First-principles data

1. SnY2Se in I41/amd: DFT-r2SCAN net magnetization 0.00 μB/atom
2. SnBi2Te4 in R-3m: optB86b-vdW net magnetization 0.00 μB/atom
3. Fe2CrMgB4 in Pmmm: DFT-PBEsol net magnetization 0.00 μB/atom
4. In2Zn3Sr3 in Cmcm: DFT-r2SCAN net magnetization 0.00 μB/atom
5. Sc8C2N3 in C2/m: DFT-r2SCAN net magnetization 0.19 μB/atom
6. ScSbTe3 in Pnma: r2SCAN+D4 net magnetization 0.00 μB/atom
7. Sc5O in C2/c: DFT-r2SCAN (remark: the magnetic order is undecided) net magnetization 0.13 μB/atom
8. Ni2Fe7 in P-3m1: DFT-r2SCAN net magnetization 2.37 μB/atom